First-principles data

trigonal WV3S4Te4 (space group P3m1, #156), I_{Te} (site 3 of 4), 25% I
functional: GGA-PBE
DOS near EF (about ±0.4 eV): 0.448 states/eV per atom
spin polarisation in the vicinity of the Fermi level: -21.99 %
total spin magnetic moment of the cell: 1.76 Bohr magnetons
maximum local spin moment: 0.829 Bohr magnetons

monoclinic SnSiGe2S4Se4 (space group Pm, #6), neutral v_{S} (next to 1 Ge and 2 Si), 24-atom cell
functional: LDA
remark: doubtful
DOS near EF (about ±0.4 eV): 0.143 states/eV per atom

monoclinic TiTaAl2 (space group C2/m, #12)
functional: optB88-vdW
DOS near EF (about ±0.4 eV): 0.588 states/eV per atom

fcc Ir
functional: r²SCAN
DOS near EF (about ±0.4 eV): 0.947 states/eV per atom

monoclinic V2Mo8Ge3Si3 (space group C2, #5)
functional: r²SCAN+rVV10
DOS near EF (about ±0.4 eV): 0.589 states/eV per atom

cubic Laves phase CaAl2
functional: r²SCAN
DOS near EF (about ±0.4 eV): 0.465 states/eV per atom

Li2AgP (space group P63/mmc), Cd substituting for Li, 6.25% Cd
functional: GGA-PBE
DOS near EF (about ±0.4 eV): 0.099 states/eV per atom

monoclinic Nb2FeNiS2 (space group Pm, #6), Sb_{Nb} (site 2 of 2), 25% Sb
functional: GGA-PBE
remark: doubtful
DOS near EF (about ±0.4 eV): 0.694 states/eV per atom

FeB-type TiSi, neutral v_{Ti}, 32-atom cell
functional: LDA
DOS near EF (about ±0.4 eV): 0.502 states/eV per atom

tetragonal NbWAl6 (space group P4/mmm, #123), neutral Nb_{Al} (next to 8 Al, 2 Nb and 2 W), 32-atom cell
functional: r²SCAN
DOS near EF (about ±0.4 eV): 0.364 states/eV per atom

SrAlGa3 (space group I-4m2)
functional: GGA-PBE
DOS near EF (about ±0.4 eV): 0.276 states/eV per atom

orthorhombic MnFePdNi5 (space group Amm2, #38)
functional: GGA-PBE
DOS near EF (about ±0.4 eV): 0.806 states/eV per atom
spin polarisation in the vicinity of the Fermi level: -32.92 %
maximum local spin moment: 3.452 Bohr magnetons

monoclinic AuAl (space group P21/m, #11)
functional: GGA-PBEsol
DOS near EF (about ±0.4 eV): 0.260 states/eV per atom

cubic Ta6NiZn (space group Pm-3, #200), Mg_{Zn}, 1 in 4
functional: optB88-vdW
remark: doubtful
DOS near EF (about ±0.4 eV): 1.055 states/eV per atom

monoclinic TiWTaC3 (space group Pm, #6), neutral v_{Ta} (site 1 of 2), 24-atom cell
functional: GGA-PBE
DOS near EF (about ±0.4 eV): 0.330 states/eV per atom

monoclinic Pt3Ni5Si8 (space group Cm, #8), neutral v_{Ni} (site 4 of 4), 32-atom cell
functional: r²SCAN
DOS near EF (about ±0.4 eV): 0.280 states/eV per atom

monoclinic YSc3In2P2N4 (space group C2/m, #12)
functional: GGA-PBEsol
DOS near EF (about ±0.4 eV): 0.155 states/eV per atom

trigonal RuCu2Al6 (space group P-3m1, #164), Ni_{Cu}, 1 in 8
functional: revTPSS
DOS near EF (about ±0.4 eV): 0.389 states/eV per atom

rock salt TiN (space group Fm-3m, #225), C_{N}, 1 in 16
functional: GGA-PBEsol
DOS near EF (about ±0.4 eV): 0.402 states/eV per atom

tetragonal Fe2Co3Cu3 (space group P4mm, #99)
functional: GGA-PBEsol
DOS near EF (about ±0.4 eV): 0.870 states/eV per atom
spin polarisation in the vicinity of the Fermi level: -46.91 %
maximum local spin moment: 2.610 Bohr magnetons

rhombohedral CuAlTe2 (space group R-3m, #166), Zn_{Cu}, 1 in 7
functional: SCAN
DOS near EF (about ±0.4 eV): 0.317 states/eV per atom

tetragonal LiFeP (space group P4/nmm, #129), Se_{P}, 1 in 8
functional: GGA-PBEsol
DOS near EF (about ±0.4 eV): 0.475 states/eV per atom

orthorhombic SnPb2SiGe4 (space group Amm2, #38)
functional: r²SCAN
DOS near EF (about ±0.4 eV): 0.125 states/eV per atom

orthorhombic ordered Sn0.25Ge0.75 (space group Fmm2, #42), neutral v_{Ge} (next to 3 Ge and 1 Sn), 32-atom cell
functional: GGA-PBE
remark: doubtful: a label or description may not fit the structure that was computed
DOS near EF (about ±0.4 eV): 0.202 states/eV per atom

β-MoTe2
functional: r²SCAN+rVV10
DOS near EF (about ±0.4 eV): 0.324 states/eV per atom

hexagonal BaFeNiAl9 (space group P-6m2, #187)
functional: GGA-PBE
DOS near EF (about ±0.4 eV): 0.268 states/eV per atom

tetragonal Mn4Ru2SiGe (space group P-4m2, #115)
functional: rev-vdW-DF2
remark: doubtful
DOS near EF (about ±0.4 eV): 0.513 states/eV per atom
maximum local spin moment: 2.596 Bohr magnetons

trigonal SnPtSSe3 (space group P3m1, #156), neutral Cu_{i}, 24-atom cell
functional: SCAN
DOS near EF (about ±0.4 eV): 0.200 states/eV per atom

TiSe (space group Pnma), Sn substituting for Ti, 12.5% Sn
functional: LDA
DOS near EF (about ±0.4 eV): 0.647 states/eV per atom

monoclinic Al2Cu (space group P2/m, #10)
functional: GGA-PBEsol
DOS near EF (about ±0.4 eV): 0.316 states/eV per atom

rhombohedral ordered AlP0.75Sb0.25 (space group R3m, #160), Zn_{Al} (site 4 of 4), 1 in 16
functional: r²SCAN
DOS near EF (about ±0.4 eV): 0.069 states/eV per atom

rhombohedral PtTe (space group R-3m, #166), Sb_{Pt}, 1 in 14
functional: GGA-PBE
DOS near EF (about ±0.4 eV): 0.477 states/eV per atom